We ran r²SCAN+rVV10 on In6IrSe2S (P1) and found that its EFG Vzz (Ir) is 13.4 ×10²¹ V/m², its asymmetry parameter η of the Ir EFG tensor is 0.59, its magnitude of e²qQ/h at the Ir site is 265 MHz and its highest ν_NQR(Ir) is 140 MHz.